compound & system & functional & remark & result \\
\hline
surface dissociation step SiCl$_3$I* + * → SiCl$_3$* + I* on Co/Si-terminated CoSi(100) & - & harmonic transition-state theory on optB88-vdW//rev-vdW-DF2 & the same calculation in rev-vdW-DF2 missed its lab check on barriers & log10(k$_f$/s⁻¹) at 200 °C 11.1; log10(k$_f$/s⁻¹) at 300 °C 11.3; log10(k$_f$/s⁻¹) at 400 °C 11.5; log10 of the reverse reaction rate per site in s⁻¹ at unit coverages and 300 °C -0.9; log10 of the reaction probability per gas-surface collision at 300 °C 0.0 \\
gas-phase dissociative electron attachment e⁻ + InCl2(OMe) → InCl(OMe) + Cl⁻ & - & CCSD(T)//ωB97X-D3(BJ) & not checked against measurements & thermodynamic threshold (T = 0 K) 0.20 eV \\
amorphous In-Ga-Zn-O (In:Ga:Zn = 1:3:2) & O atom (bonded to 2 Ga and 1 Zn; 2.07 Å from the defect) at interstitial H (charge +1; as a hydroxyl; nearest metals Ga at 2.3 Å, Zn at 2.4 Å, Zn at 2.7 Å, Zn at 2.7 Å and Ga at 3.2 Å) & DFT (r2SCAN) & such values missed their lab check; a learned potential made the glass & ¹⁷O quadrupolar coupling constant C_Q 5.34 MHz; asymmetry η$_Q$ of the quadrupole coupling tensor 0.70 \\
adsorbed OSiO on the Ru/Si-terminated (110) surface of CsCl-type RuSi & - & rev-vdW-DF2 & this method missed its lab check; the surface itself rearranges; a pose that displaces a surface atom is lower & reaction energy to form it from the gases H$_2$O, SiH$_4$ and H$_2$ -1.71 eV \\
adsorbed CO on bare Ru(0001) & coverage 0.99 per nm², intact & r²SCAN+rVV10 & this method missed its lab check & adsorption energy E$_{ads}$ (negative = exothermic) -2.21 eV \\
short-circuited Pt(111)/wurtzite AlN(0001)/Pt(111) capacitor & 16 cation planes thick, fcc Pt strained to fit the film, abrupt single-domain model & r²SCAN+rVV10 & not checked against measurements; an electrode reconstructed & out-of-plane E-field in the film (negative if depolarizing) 0.0 MV/cm \\
the gas-phase dissociative electron attachment e⁻ + AlHEt2 → AlHEt⁻ + C2H5 & - & B2GP-PLYP-D3(BJ)//ωB97X-D3(BJ) & not checked against measurements & thermodynamic threshold (T = 0 K) 2.29 eV \\
the gas-phase reaction CoCp2 + Si(OH)4 → Co(OSi(OH)3)Cp + CpH & second reactant: a molecular model of a silanol, in a model with no Si-H; surface modeled: silica & ωB97M-V//ωB97X-D3(BJ) & not checked against measurements; part of the path wasn't followed, so the barrier may be higher & H(TS) − H(separated reactants) at 298 K on the doublet (S = 1/2) surface 83.5 kJ/mol \\